Calculated properties

Na<sub>3</sub>CrO<sub>4</sub>, (100)-oriented slab, film thickness ~10 Å, plane indexed on the ordered lattice, Se replacing the outermost O atoms | MS-B86bl | largest local magnetic moment (spin contribution): 1.133 μ_B
Ca<sub>2</sub>VO<sub>4</sub> (space group #55), (010) surface, film thickness 9.2 Å | r²SCAN | largest local magnetic moment (spin contribution): 0.852 μ_B
NiTeO<sub>4</sub> (space group #74), (110) surface, film thickness 8.5 Å | TASK (remark: not the ground state) | largest local magnetic moment (spin contribution): 0.941 μ_B
BeV2O6 (space group C2), neutral V interstitial, 36-atom cell | SCAN+rVV10 (remark: doubtful: differences from other cells or methods may come from unequal k-meshes, smearings or other settings) | largest local magnetic moment (spin contribution): 1.177 μ_B
In<sub>15</sub>PdSb<sub>16</sub> (space group #217) | HSE06 (remark: doubtful) | largest local magnetic moment (spin contribution): 0.480 μ_B
RuInO<sub>4</sub> (space group #13), (001) surface, film thickness 5.2 Å | r²SCAN (remark: not the ground state) | largest local magnetic moment (spin contribution): 0.535 μ_B
Rb<sub>2</sub>VCl<sub>3</sub>F (space group #71), (100) surface, film thickness 8.4 Å | r²SCAN+D3(BJ)-ATM (remark: not the ground state) | largest local magnetic moment (spin contribution): 2.332 μ_B
NaMn<sub>3</sub>O<sub>6</sub> (space group #12) | r²SCAN | largest local magnetic moment (spin contribution): 2.382 μ_B
ZnMnAsO (space group #99) | PBEsol | largest local magnetic moment (spin contribution): 3.526 μ_B
AuCu3-type UPb<sub>3</sub> (space group #221), (111) surface, film thickness 10.9 Å | r²SCAN (remark: not the ground state) | largest local magnetic moment (spin contribution): 2.733 μ_B
U<sub>2</sub>O<sub>2</sub>Te (space group #139) | PBEsol+SOC | largest local magnetic moment (spin contribution): 2.276 μ_B | maximum magnitude of the site-projected orbital moment: 1.974 μ_B
Mn<sub>2</sub>Cr<sub>3</sub>FeO<sub>8</sub> (space group #166) | MS0 | largest local magnetic moment (spin contribution): 4.349 μ_B
SrMoNiP<sub>2</sub> (space group #119), (100) surface, film thickness 3.9 Å | TM (remark: doubtful: differences from other cells or methods may come from unequal k-meshes, smearings or other settings) | largest local magnetic moment (spin contribution): 1.304 μ_B
CrBr<sub>2</sub> (space group #136), (001) surface, film thickness 3.7 Å | PBEsol+U | largest local magnetic moment (spin contribution): 3.751 μ_B
RaBiO<sub>2</sub>I (space group #63), substitutional tellurium on the iodine site, on 1 of 8 sublattice sites | r²SCAN (remark: doubtful: two programs disagree under PBEsol) | largest local magnetic moment (spin contribution): 0.721 μ_B
Fe4Pt5Ni (space group P4/mmm) | HSE06 (remark: doubtful: the cells may be in different spin or electronic states, so their differences needn't come from the stated change) | largest local magnetic moment (spin contribution): 3.449 μ_B
zircon-type ScVO<sub>4</sub>, substitutional germanium on the oxygen site, on 1 of 24 sublattice sites | r²SCAN (remark: doubtful: two programs disagree under PBEsol) | largest local magnetic moment (spin contribution): 0.858 μ_B
KLiRhF<sub>6</sub> (space group #149), (11-20) surface, film thickness 7.8 Å | HSE06 | largest local magnetic moment (spin contribution): 0.579 μ_B
GeSb<sub>4</sub>S<sub>7</sub> (space group #11), substitutional phosphorus on the sulfur site (site 6 of 7), on 1 of 28 sublattice sites | vdW-DF2 | largest local magnetic moment (spin contribution): 0.167 μ_B
NaLiCuF<sub>6</sub> (space group #149), (11-20) surface, film thickness 5.0 Å | r²SCAN+D3(BJ)-ATM | largest local magnetic moment (spin contribution): 0.545 μ_B
FrMnSb (space group #129) | mTASK | largest local magnetic moment (spin contribution): 4.556 μ_B
CsUAuSe<sub>3</sub> (space group #63), (110) surface, film thickness 8.0 Å | r²SCAN+SOC | largest local magnetic moment (spin contribution): 2.072 μ_B | maximum magnitude of the site-projected orbital moment: 1.122 μ_B
Gd<sub>3</sub>Cu<sub>3</sub>Sb<sub>4</sub> (space group #220), neutral missing gadolinium atom, 40-atom simulation cell | r²SCAN50 | largest local magnetic moment (spin contribution): 7.122 μ_B
Ra<sub>2</sub>FeTaO<sub>6</sub> (space group #225) | r²SCAN+rVV10 (remark: not the ground state) | largest local magnetic moment (spin contribution): 4.093 μ_B